Simulation summary

Ti₄SiN₃ (R3̄m) / r²SCAN / average volume per atom: 11 Å³/atom
Cd₂Hf₂(CN₂)₃N₂ (R3̄m) / r²SCAN / average volume per atom: 13 Å³/atom
SrLa₃Te₄ (Pm3̄m) / r2SCAN+rVV10 / average volume per atom: 34 Å³/atom
Ni₇VO₈ (Fm3̄m) / r2SCAN+U / average volume per atom: 9 Å³/atom
Ni₂InGa (Pmm2) / r²SCAN / average volume per atom: 15 Å³/atom
Y₃CO (Fddd) / r²SCAN / average volume per atom: 19 Å³/atom
Na₃Ag₂AuS₃ (Fddd) / r2SCANh / average volume per atom: 23 Å³/atom
CaGe₃Se₄ (P1) / B3LYP / average volume per atom: 27 Å³/atom
Tl4OsO5 (I4) / rev-vdW-DF2 / average volume per atom: 20 Å³/atom
LiMgB₂ (R3m) / r²SCAN / average volume per atom: 12 Å³/atom
ScGeSbTe4 (Pnma) / r²SCAN / average volume per atom: 33 Å³/atom
Nb2Cr2C3 (C2/m) / r²SCAN / average volume per atom: 11 Å³/atom